Calculated properties

1. gas-phase exchange reaction between SiF4 and Si(CH3)3N(CH3)2 to form SiF3N(CH3)2 + SiF(CH3)3: transition-state theory with Eckart tunneling on ωB97M-V//ωB97X-D3(BJ) (remark: not checked against measurements) decadic logarithm of the fraction of reactive collisions in the infinite-pressure limit at 100 °C -14.8, decadic logarithm of the fraction of reactive collisions in the infinite-pressure limit at 200 °C -13.1, decadic logarithm of the fraction of reactive collisions in the infinite-pressure limit at 300 °C -12.0, decadic logarithm of the fraction of reactive collisions in the infinite-pressure limit at 400 °C -11.2